DFT results

Within rev-vdW-DF2//r2SCAN+rVV10, the reaction O-Sb(OEt)2* + Se(SiMe3)2 → O-Sb(OEt)(Se(SiMe3))* + SiMe3(OEt) (ligand swap with a co-reactant; following O-H* + Sb(OEt)3 → O-Sb(OEt)2* + EtOH; the grafted Sb is bonded to one O of the surface) on α-cristobalite SiO2(101) with 4.9 single silanols per nm² (1.63 nm² cell) (remark: not checked against measurements; includes a rearrangement after desorption) is found to have a product desorption energy of -0.18 eV.
The reaction N-H* + V(NMe2)4 → N-V(NMe2)3* + HNMe2 (first ligand exchange) on β-Si3N4(0001) terminated with 6.0 NH2 and 6.0 NH groups per nm² (lateral cell area of 1.50 nm²) was studied in HSE06-D3(BJ)//r2SCAN+rVV10 (remark: not checked against measurements; includes a rearrangement after desorption), where its product desorption energy equals -0.87 eV.
Within RPBE//r2SCAN+rVV10, the etch step *SbH2 + *SbH → *Sb + SbH3(g) (SbH3 forming from SbH2 and a neighbouring SbH; once the site has reacted with 3 HBr) on clean (110) facet of GaSb (1.58 nm² slab model) (remark: not checked against measurements; a better way to the gas may need less; includes a rearrangement after desorption; other bonds change too) is found to have a desorption energy of the gas-phase product of -0.16 eV.